trigonal ZrSn₃S₆Se₂ (P3m1), point defect Sb_Se (next to 3 Zr), substitution level 1/6 / r2SCAN+rVV10 (remark: doubtful: the moment doesn't fit the electron count, so bands are partly filled on this k-mesh) / total spin magnetic moment of the cell 0.750 μB / largest single-site spin moment (m_max) 0.252 μB
rhombohedral La₂PoH₄ (R3̄m), neutral point defect V_H (6-fold site), cell size N_atoms = 49 / GGA-PBEsol / total spin magnetic moment of the cell 1 μB / largest single-site spin moment (m_max) 0.049 μB
monoclinic K₂Na₃AuO₄ (C2/m), point defect Ca_K, substitution level 1/6 / LDA (remark: doubtful: the moment doesn't fit the electron count, so bands are partly filled on this k-mesh) / total spin magnetic moment of the cell 0.540 μB / largest single-site spin moment (m_max) 0.099 μB
chalcopyrite CuAlS₂ (I4̄2d), point defect Cr_Al, substitution level 1/10 / TASK / total spin magnetic moment of the cell 3.01 μB / largest single-site spin moment (m_max) 3.542 μB